DFT results

Q: What does PBEsol+D3 give for ordered Mg0.4Cd0.4Hg0.2Se0.2Te0.8 [C2, monoclinic]?
A: The Cd4HgSeTe4–Mg4HgSeTe4 mixing energy (I-4 endmembers as reference) is 1.326 meV per atom.